Calculated properties

(2×1)-reconstructed Si0.5Ge0.5(100) with each dimer atom capped by a single H, surface Si atom (bonded to H, Si and Ge, and to Cl of the adsorbate; 0.1 Å below the adsorbate-free surface's top heavy atom) beside reacted GaCl3 (inserted into a surface Ge-Si bond), coverage = 0.82/nm2 / PBEsol ΔSCF on r²SCAN+rVV10 geometries (remark: its lab check passed, but had no case like this; one random arrangement of the alloy; other products may be lower) / core-level Si 2p3/2 binding energy (from the vacuum level of the adsorbate-free surface, calibrated to one measured line) 105.16 eV / core-level Si 2p3/2 binding-energy shift (relative to the substrate's own line) 1.08 eV